DFT results

Crystal, Symmetry, System, Functional, Remark, sum of Hf atomic spin populations [electrons], sum of La atomic spin populations [electrons], sum of O atomic spin populations [electrons], sum of Zr atomic spin populations [electrons]
orthorhombic HfO2, #29, "Zr–La complex (Zr(Hf)–La(Hf)), defect charge 0, electron spin 1/2, point symmetry ~C1", HSE06, "a lower, rearranged state exists; the electron may be partly the host's own", -0.02, 0.03, 0.99, 0.00